Calculated properties

Within r2SCAN with HSE06 band edges, a Te vacancy defect (VTe) in marcasite-type RuTe2 (in the growth that favours it most) (remark: further charges may be stable) is found to have a formation energy at the VBM for charge state -1 of 3.55 eV, a formation energy at the VBM for charge state -2 of 4.22 eV, a formation energy at the VBM for charge state -3 of 5.63 eV and a formation energy at the VBM for charge state -4 of 7.09 eV.
tetragonal ordered Mg0.5Zn0.5SnAs2(101) surface in I-4 (outermost layer a half-occupied layer of Zn, subsurface As and Sn and, on the other side, outermost layer a half-occupied layer of Zn, subsurface As and Mg) was studied in r2SCAN+rVV10, where its mean surface energy γ equals 0.91 J/m² and its mean tensile surface stress τ (in-plane average) equals 1.0 N/m.